formula, system, method, remark, result
"SiMe3Cl adsorbed on fluorinated monoclinic HfO2(-111), with 18.3 F per nm²", associative (non-dissociative) adsorption at 0.76 nm⁻², rev-vdW-DF2//r2SCAN+rVV10, "not checked against measurements; the surface is metastable, as it has a lower form; a bond of the surface opens", adsorption energy (negative if bound) -0.73 eV
"MeOH adsorbed on Si(100)-(2×1), with one H on each dimer atom", associative (non-dissociative) adsorption at 0.85 nm⁻², r2SCAN+rVV10, not checked against measurements, adsorption energy (negative if bound) -0.29 eV
SiMe3(NMe2) adsorbed on a free monolayer of WSe2, associative (non-dissociative) adsorption at 0.66 nm⁻², HSE06-D3//r2SCAN+rVV10, not checked against measurements, adsorption energy (negative if bound) -0.82 eV
"CoCp2 adsorbed on 4H-SiC(0001), with one OH on each top Si atom", associative (non-dissociative) adsorption at 1.02 nm⁻², HSE06-D3//r2SCAN+rVV10, "not checked against measurements; the gap nearly closes, so it's sensitive to the cell and method; an idealized termination", adsorption energy (negative if bound) -0.54 eV
"HfCp2Me2 adsorbed on hydroxylated anatase TiO2(001), with 4.7 terminal OH per nm²", associative (non-dissociative) adsorption at 0.78 nm⁻², RPBE-D3//r2SCAN+rVV10, not checked against measurements; the real surface's reconstruction is left out, adsorption energy (negative if bound) -0.92 eV
SiCl4 on α-cristobalite SiO2(101) with 4.9 Si-CH3/nm², associative (non-dissociative) adsorption at 0.61 nm⁻², RPBE-D3//r2SCAN+rVV10, not checked against measurements, adsorption energy (negative if bound) -0.31 eV
"SiH2(NEt2)2 adsorbed on bare Ge(100), with buckled dimers (p(2×2))", associative (non-dissociative) adsorption at 0.39 nm⁻², rev-vdW-DF2//r2SCAN+rVV10, the same calculation in r2SCAN+rVV10 missed its lab check, adsorption energy (negative if bound) -1.21 eV
"Co(EtCp)2 adsorbed on hydroxylated α-Al2O3(0001), with 15.3 bridging OH per nm²", associative (non-dissociative) adsorption at 0.73 nm⁻², r2SCAN+rVV10, not checked against measurements, adsorption energy (negative if bound) -1.01 eV
NH3 adsorbate on the Co/Si-terminated CoSi(100) facet, -, r2SCAN+rVV10//rev-vdW-DF2, the same calculation in rev-vdW-DF2 missed its lab check; the slab's lower magnetic state isn't used, adsorption energy E_ads (negative = bound) -1.38 eV
CH3CH2CHCH2 adsorbed on the Mo(110) surface, -, rev-vdW-DF2, this method missed its lab check, adsorption energy E_ads (negative = bound) -1.88 eV; formation energy ΔE_f with respect to gaseous CH4 and H2 1.58 eV
Ru(C2H5)Cp(CO)2 adsorbed on Ru(10-11), -, rev-vdW-DF2, "this method missed its lab check; some starts fell apart, so it may be short-lived", "adsorption energy E_ads (negative = bound) -3.37 eV; E_f (vs. Ru(s), CH4(g), H2O(g), H2(g)) 7.83 eV"
"CO on H-terminated Si0.5Ge0.5(100)-(2×1), with one H per dimer atom", associative (non-dissociative) adsorption at 0.82 nm⁻², HSE06-D3//r2SCAN+rVV10, "not checked against measurements; one random arrangement of the alloy; at best metastable, as a reacted form is lower in r2SCAN+rVV10", adsorption energy (negative if bound) -0.21 eV
Mo(CO)6 adsorption complex on clean Cu(111), associative (non-dissociative) adsorption at 1.14 nm⁻², vdW-DF2, "the same calculation in r2SCAN+rVV10 missed its lab check; at best metastable, as a reacted form is lower in r2SCAN+rVV10", adsorption energy (negative if bound) -0.35 eV
"HI/NiAl(110), clean surface", associative (non-dissociative) adsorption at 1.08 nm⁻², r2SCAN+rVV10, "this method missed its lab check; at best metastable, as a reacted form is lower in r2SCAN+rVV10", adsorption energy (negative if bound) -0.37 eV
H2O adsorbed on hydroxylated monoclinic ZrO2(-111) with 4.5 × 10¹⁴ bridging OH per cm², associative (non-dissociative) adsorption at 0.75 nm⁻², RPA+rSE@PBEsol//r2SCAN+rVV10, not checked against measurements; a bond of the surface opens, adsorption energy (negative if bound) -1.07 eV
"TiCl4/GaN(10-10)-(OH,H) with one OH on every top Ga and one H on every top N", associative (non-dissociative) adsorption at 1.01 nm⁻², HSE06-D3//r2SCAN+rVV10, not checked against measurements, adsorption energy (negative if bound) -1.92 eV